Simulation summary

1. H-terminated Si(100)-(2×1) (one H per dimer atom), band of the bend of SiH bonded to three Si (4 modes per cell) at the reacting site before the step Si-H* + SiMe3Cl → Si-SiMe3* + HCl, computational cell 1.2 nm² in area: r2SCAN+rVV10 (remark: not checked against measurements; this method's intensities are noisy on Si and Ge, and weak ones by twofold or more) out-of-plane IR intensity per cell 1.1 km/mol